Calculated properties

1. BiV5O10 [P1]: Meep, on r2SCAN+U with the gap of HSE06 wire grid's extinction ratio at 193 nm 38.7 dB, wire grid's transmittance at 193 nm 27 %
2. rhombohedral Al4C3 [R-3m], gap: HSE06, wavelength: 193, period: 80, width: 30, height: 150: Meep, on r2SCAN with the gap of HSE06 wire grid's extinction ratio at 193 nm 52.9 dB, wire grid's transmittance at 193 nm 20 %
3. LaCO [C2/m]: Meep, on r2SCAN with the gap of HSE06 wire grid's extinction ratio at 193 nm 42.2 dB, wire grid's transmittance at 193 nm 14 %